Within LAK on r²SCAN geometries, AlP (F-43m) at a substitutional Ge doping level of 3.8×10²⁰ cm⁻³ (Al-site dopant fraction x = 1.56%) (neutral dopants arranged periodically, fixed undoped r2SCAN cell, without spin-orbit interaction) (remark: not checked against measurements; dopant states pin the Fermi level, so the carrier count is an estimate) is found to have a mean energy of the majority-spin Ge s level in the conduction band (above the valence band edge) of 2.45 eV, a bottom of the majority-spin Ge s level in the conduction band (above the valence band edge) of 2.25 eV, a top of the majority-spin Ge s level in the conduction band (above the valence band edge) of 2.52 eV, a filling of the majority-spin Ge s level in the conduction band of 62 % and a share on Ge of the majority-spin Ge s level in the conduction band of 29 %.